Calculated properties

formula & theory & remark & 0 K thermochemical limit for the reaction [eV] \\
\hline
the gas-phase dissociative ionization e⁻ + SnH3Me → SnH3⁺ + CH3 + 2 e⁻ & PBE0-D3(BJ)//ωB97X-D3(BJ) & not checked against measurements & 10.47 \\
dissociative electron attachment to gas-phase MoHCl4 yielding MoCl4⁻ + H & r²SCAN-D4//ωB97X-D3(BJ) & not checked against measurements & -1.14 \\
dissociative electron capture by gaseous VO(OH) to form the VO⁻ anion and neutral OH & r²SCAN-D4//ωB97X-D3(BJ) & not checked against measurements & 3.40 \\
gas-phase dissociative ionization e⁻ + B(O)Me → BO⁺ + CH3 + 2 e⁻ & B2GP-PLYP-D3(BJ)//ωB97X-D3(BJ) & not checked against measurements & 17.89 \\
gas-phase ion-pair formation e⁻ + SbEt → Sb⁻ + C2H5⁺ + e⁻ & PBE0-D3(BJ)//ωB97X-D3(BJ) & not checked against measurements & 9.04 \\
the gas-phase dissociative electron attachment e⁻ + HfCl3(OtBu) → HfCl3⁻ + OtBu & r²SCAN-D4//ωB97X-D3(BJ) & not checked against measurements & 4.26 \\
the gas-phase dissociative ionization e⁻ + RuF(CO)3 → Ru(CO)3⁺ + F + 2 e⁻ & B2GP-PLYP-D3(BJ)//ωB97X-D3(BJ) & not checked against measurements & 11.73 \\
Br⁻ formation via the gas-phase ion-pair process NbBr + e → Br⁻ + Nb⁺ + e & CCSD(T)//ωB97X-D3(BJ) & not checked against measurements; an atom's spin-orbit lowering may be too small & 7.39 \\
dissociative electron attachment to gas-phase TaOCl2 yielding TaCl2⁻ + O & ωB97M-V//ωB97X-D3(BJ) & not checked against measurements; a ground state's spin is unsure & 6.34 \\
gas-phase dissociative ionization e⁻ + GeMe2I2 → GeMeI2⁺ + CH3 + 2 e⁻ & ωB97M-V//ωB97X-D3(BJ) & not checked against measurements & 10.42 \\
the gas-phase dissociative electron attachment e⁻ + AlH2I → AlH2⁻ + I & ωB97M-V//ωB97X-D3(BJ) & not checked against measurements & 2.50 \\
the gas-phase ion-pair formation e⁻ + SF3Br → SF3⁺ + Br⁻ + e⁻ & B2GP-PLYP-D3(BJ)//ωB97X-D3(BJ) & not checked against measurements & 6.82 \\